Computed values

- parallel bilayer of SnS2 on GaS in AbbA AbC stacking, bottom-up stacking notation, uppercase anions, strained into a commensurate 1×1 cell: r2SCAN+rVV10 (remark: not checked against measurements) energy relative to AbbA BcA stacking 66.24 meV per unit cell, interlayer spacing between the facing atomic planes 3.781 Å, electrostatic potential step (vacuum above minus below) -17.5 mV
- a parallel bilayer of PtS2 on GaS in AbbA AbC stacking, sites lettered from the bottom, anions in capitals, strained to a common lattice: rev-vdW-DF2 (remark: not checked against measurements; sensitive to the choice of valence shells) energy relative to AbbA BcA stacking 79.74 meV per unit cell, interlayer spacing between the facing atomic planes 3.684 Å
- AbbA CaB stacking configuration of the parallel PtSe2-on-GaSe bilayer, bottom-up stacking notation, uppercase anions, strained into a commensurate 1×1 cell: HSE06-D3(BJ) on r2SCAN+rVV10 geometries (remark: not checked against measurements; sensitive to the layer spacing, which this method didn't relax) energy relative to AbbA BcA stacking 0.39 meV per unit cell